First-principles data

compound; space group; method; transverse speed of sound in a polycrystal [km/s]; elastic Debye temperature [K]
Nb2Ni; Fmmm; HSE06; 2.692; 363.6
B19 IrW; Pmma, No. 51; HSE06; 3.087; 417.4